Simulation summary

crystal & space group & case & method & remark & result \\
\hline
Ti$_{4}$InGeC$_{2}$ & P-6m2, no. 187 & - & r²SCAN+SOC & - & average DOS within approximately ±0.2 eV of the Fermi level 0.388 states/eV per atom \\
Sc4TiIn5 & P4/mmm & - & PBEsol & doubtful: two programs disagree under PBEsol & average DOS within approximately ±0.2 eV of the Fermi level 0.741 states/eV per atom \\
FeCo$_{4}$Ga$_{5}$ & P4/mmm, no. 123 & - & N12 & - & average DOS within approximately ±0.2 eV of the Fermi level 0.561 states/eV per atom; maximum local spin moment 0.020 Bohr magnetons \\
VMn$_{2}$Co & Fm-3m, no. 225 & - & r2SCAN & doubtful & average DOS within approximately ±0.2 eV of the Fermi level 0.686 states/eV per atom; average v$_{F}$ 2.736 10⁵ m/s; spin polarization P close to the Fermi level -23.33 %; maximum local spin moment 3.043 Bohr magnetons \\
MnFe$_{2}$Al$_{3}$ & - & (101)-oriented film, approximately 8 Å thick, {310} in cubic notation, with cadmium replacing the outermost aluminum & r2SCAN & doubtful: the cell isn't fully relaxed & average DOS within approximately ±0.2 eV of the Fermi level 0.701 states/eV per atom; spin polarization P close to the Fermi level -46.25 %; maximum local spin moment 3.661 Bohr magnetons \\
Ta$_{5}$W$_{6}$Mo & Immm, no. 71 & (001) slab, d$_{slab}$ = 13.5 Å & HSE06 & - & average DOS within approximately ±0.2 eV of the Fermi level 0.579 states/eV per atom \\
Ba$_{2}$Sr$_{2}$Ca$_{3}$ & P-1, no. 2 & (010) slab, d$_{slab}$ = 17.0 Å & SOGGA & - & average DOS within approximately ±0.2 eV of the Fermi level 1.484 states/eV per atom \\
Ti$_{4}$AuAsN$_{2}$ & P-6m2, no. 187 & (11-20) slab, d$_{slab}$ = 7.7 Å & r²SCAN+D3(BJ)-ATM & - & average DOS within approximately ±0.2 eV of the Fermi level 0.507 states/eV per atom \\
Zr$_{2}$IrPtSi$_{2}$ & Pmn2$_{1}$, no. 31 & (100) slab, d$_{slab}$ = 3.9 Å & HSE06 & doubtful: the average over energy may be far from the value at the Fermi level itself, and can even change the other way & average DOS within approximately ±0.2 eV of the Fermi level 0.702 states/eV per atom \\
La$_{2}$BiTe & I4$_{1}$/amd, no. 141 & (101) slab, d$_{slab}$ = 11.6 Å & optPBE-vdW & - & average DOS within approximately ±0.2 eV of the Fermi level 0.510 states/eV per atom \\
Zr$_{2}$Pt$_{2}$Ga & C2/c, no. 15 & (100) slab, d$_{slab}$ = 4.4 Å & PBEsol & - & average DOS within approximately ±0.2 eV of the Fermi level 0.836 states/eV per atom \\
Ni4Cu3 & I4/mmm & (100) surface, 3.7 Å film & r2SCAN & - & average DOS within approximately ±0.2 eV of the Fermi level 0.691 states/eV per atom; spin polarization P close to the Fermi level -55.44 %; maximum local spin moment 0.893 Bohr magnetons \\
MoPt$_{3}$Ni$_{3}$ & P6$_{3}$/m, no. 176 & (0001) slab, d$_{slab}$ = 8.6 Å & PBEsol & - & average DOS within approximately ±0.2 eV of the Fermi level 1.067 states/eV per atom \\
Ru2Co & P-6m2 & (11-20) surface, 5.3 Å film & r²SCAN+rVV10 & doubtful & average DOS within approximately ±0.2 eV of the Fermi level 1.032 states/eV per atom; spin polarization P close to the Fermi level -9.80 %; maximum local spin moment 2.152 Bohr magnetons \\
Au$_{2}$Al & Fm-3m, no. 225 & (110) slab, d$_{slab}$ = 8.5 Å & HSE06 & - & average DOS within approximately ±0.2 eV of the Fermi level 0.304 states/eV per atom \\
NiAu$_{2}$Sb$_{6}$ & P-31m, no. 162 & (11-20) slab, d$_{slab}$ = 6.8 Å & PBEsol & doubtful: this method may have relaxed the cell to another structure than the given one & average DOS within approximately ±0.2 eV of the Fermi level 0.489 states/eV per atom \\